DFT-PBEsol gives HgCd<sub>2</sub>SeTe<sub>2</sub> [P3m1] (remark: without LO-TO splitting) a highest phonon wavenumber at q = 0 (without LO–TO splitting) of 165 cm-1.

PBE+D3(BJ) gives Ga<sub>3</sub>InP<sub>2</sub>As<sub>2</sub> [Pmm2] (+0.5% isotropic strain within the (001) plane) a calculated E<sub>g</sub> of 0.67 eV.

DFT (LDA) predicts that W<sub>4</sub>S<sub>5</sub>Se<sub>3</sub> [P3m1] (ε<sub>biax</sub> = -1.5% in the (0001) plane, all other strains zero) has a harmonic mean of the directional hole effective masses of 0.820 m₀.

DFT-PBEsol gives CoIrRuTa [Pmmm] a heat of formation of -0.38 eV atom⁻¹.